Simulation summary

Crystal; Space group; Case; Method; d(Mg–F) of the most stretched bond at shear strain γ = 0% [Å]; d(Mg–F) of the most stretched bond at shear strain γ = 1.4% [Å]; d(Mg–F) of the most stretched bond at shear strain γ = 3.5% [Å]; d(Mg–F) of the most stretched bond at shear strain γ = 7% [Å]; d(Mg–F) of the most stretched bond at shear strain γ = 10.5% [Å]; d(Mg–F) of the most stretched bond at shear strain γ = 14% [Å]
MgF2; P42/mnm; rutile-type lattice, shear plane (001), shear direction [010], with relaxation of all other stresses; r²SCAN; 1.975; 1.975; 1.975; 1.976; 1.979; 1.982